| Formula | Symmetry | Theory | Volume per atom [Å³ per atom] |
|---|---|---|---|
| In2Se5S | P1 | HSE06+D3(BJ) | 26.5 |